Calculated properties

According to PET-OMat-S (machine-learned potential), hexagonal ZrAuGa (space group P6₃mc) has a ΔH_f of -0.62 eV/atom.
At the MACE-MPA-0 (machine-learned potential) level, ScTiCo4Ga6 (space group Amm2) shows a ΔH_f of -0.36 eV/atom.
According to PET-MAD-S 1.6 (machine-learned potential), monoclinic Ru₄Bi₇Pb (space group Cm) has a ΔH_f of 0.10 eV/atom.
According to PET-OMat-S+D3(BJ) (machine-learned potential), Al4GaN3As2 (space group P1) has a ΔH_f of -0.72 eV/atom.
According to r²SCAN, tetragonal LiAlS₂ (space group I4̄2d) has a ΔH_f of -1.49 eV/atom.
At the HSE level, orthorhombic Hf₂ZrTiGe₄O₁₆ (space group Pmm2) shows a ΔH_f of -2.57 eV/atom.
At the GGA-PBEsol level, tetragonal AlPtNi₁₂Cu₂ (space group I4/mmm) shows a ΔH_f of -0.11 eV/atom.
At the PET-OMat-S (machine-learned potential) level, hexagonal CoMg₈ (space group P6̄2m) shows a ΔH_f of 0.07 eV/atom.
According to r²SCAN, monoclinic NaLa₂TlS₄ (space group P2/m) has a ΔH_f of -1.93 eV/atom.
According to MACE-MPA-0 (machine-learned potential), Ta2Fe3Co (space group P63/mmc) has a ΔH_f of -0.21 eV/atom.
At the PET-MAD-S 1.6+D3(BJ) (machine-learned potential) level, monoclinic RbNaZnS₂ (space group C2/c) shows a ΔH_f of -1.30 eV/atom.
According to r²SCAN+D3(BJ), Ca4AgCuN2 (space group Amm2) has a ΔH_f of -0.66 eV/atom.
At the DFT-LDA level, monoclinic Ti₄C₂SnPb (space group P2/m) shows a ΔH_f of -0.71 eV/atom.
According to HSE, monoclinic In₂Al₃As₅ (space group Cm) has a ΔH_f of -0.51 eV/atom.
At the r²SCAN level, trigonal ZrTiVN₃ (space group P3m1) shows a ΔH_f of -1.65 eV/atom.
At the r²SCAN level, Ag2CdSnS3Se (space group Cm) shows a ΔH_f of -0.44 eV/atom.